DFT results

Formula  Symmetry  Functional  Result
Sc₄PdPt₂Zn  R3̄m  DFT-r2SCAN  ħω_p 4.8 eV; root-mean-square Fermi velocity 0.52 ×10⁶ m/s; electron–phonon coupling-weighted log-average phonon energy ħω_log 8.3 meV; Allen–Dynes root-mean-square phonon frequency ω2 13 meV; product λ⟨ω²⟩ of electron-phonon coupling strength and mean-square phonon energy 94 meV²; phonon energy ħω where cumulative λ(ω) reaches λ/2 6.6 meV
CaPd₂Si₂  I4/mmm  DFT-r2SCAN  ħω_p 5.3 eV; root-mean-square Fermi velocity 0.61 ×10⁶ m/s; Fermi-level density of states g(EF) summed over spin 0.50 per eV per atom; dimensionless electron–phonon coupling (EPC) strength λ 0.44; electron-phonon coupling parameter for transport 0.48; phonon energy at which the cumulative transport electron-phonon coupling reaches half its total 14 meV
Hf₃Te₂  I4/mmm  DFT-r2SCAN  ħω_p,a 3.6 eV; c-axis plasma frequency 0.91 eV
Hf2RhAu3  P4mm  PBEsol + SOC  ħω_p,a 3.8 eV; c-axis plasma frequency 1.7 eV
SmZn₅  P6/mmm  DFT-r2SCAN  ħω_p,a 4.5 eV; c-axis plasma frequency 5.4 eV
La₇Pd₃  P6₃mc  DFT-r2SCAN  ħω_p 1.9 eV; root-mean-square Fermi velocity 0.21 ×10⁶ m/s; electron–phonon coupling-weighted log-average phonon energy ħω_log 6.9 meV; Allen–Dynes root-mean-square phonon frequency ω2 8.1 meV; product λ⟨ω²⟩ of electron-phonon coupling strength and mean-square phonon energy 53 meV²; phonon energy ħω where cumulative λ(ω) reaches λ/2 7.0 meV
full-Heusler Ni₂HfSn  -  DFT-r2SCAN  ħω_p 4.1 eV; root-mean-square Fermi velocity 0.47 ×10⁶ m/s; electron–phonon coupling-weighted log-average phonon energy ħω_log 10 meV; Allen–Dynes root-mean-square phonon frequency ω2 12 meV; product λ⟨ω²⟩ of electron-phonon coupling strength and mean-square phonon energy 78 meV²; phonon energy ħω where cumulative λ(ω) reaches λ/2 9.5 meV
kotulskite (palladium monotelluride)  P6₃/mmc  DFT-r2SCAN  ħω_p 5.7 eV; root-mean-square Fermi velocity 0.61 ×10⁶ m/s; electron–phonon coupling-weighted log-average phonon energy ħω_log 9.4 meV; Allen–Dynes root-mean-square phonon frequency ω2 11 meV; product λ⟨ω²⟩ of electron-phonon coupling strength and mean-square phonon energy 97 meV²; phonon energy ħω where cumulative λ(ω) reaches λ/2 9.8 meV